First-principles data

BEEF-vdW predicts that Hg1 Pb3 S2 Se2 in No. 25 has an energy of formation of -0.41 eV/atom.

DFT (r2SCAN) predicts that MnCo4Ga3 in R-3m has a volume of 11.6 Å³/atom.

DFT (PBEsol) predicts that Mo1 Ta8 W3 in No. 71 (pressurized to 4 GPa) (remark: without LO-TO splitting) has a top optical phonon of 222 cm-1.

MACE-MPA-0 (machine-learned potential) gives BaCa8As6 in R-3 a volume of 30.3 Å³/atom.